Computed values

amorphous In-Ga mixed oxide with a molar In-to-Ga ratio of 1:1, hydroxyl's H at interstitial H (charge -1; with two electrons trapped on metals) by LAK on r2SCAN geometries (remark: such values missed their lab check, which had only other elements; a learned potential made the glass; some sites may ionize in a larger cell; some sites aren't minima in HSE06; most sites include a lasting rearrangement of the glass; most sites are probably less stable than at charge +1) → ²H nuclear quadrupole coupling constant C_Q (mean absolute value, 32 sites) 0.226 MHz, ²H quadrupole coupling e²qQ/h (C_Q), smallest magnitude among 32 sites 0.140 MHz, maximum magnitude of the ²H quadrupolar coupling constant C_Q over 32 sites 0.291 MHz, ²H NQCC (C_Q) magnitude scatter (1σ, N = 32 sites) 0.046 MHz, ²H NQCC magnitude abs(C_Q), averaged over the 3 sites where its O is bonded to 2 Ga 0.187 MHz, mean abs(C_Q) for ²H over the 9 sites whose O is coordinated to 2 In + 1 Ga 0.239 MHz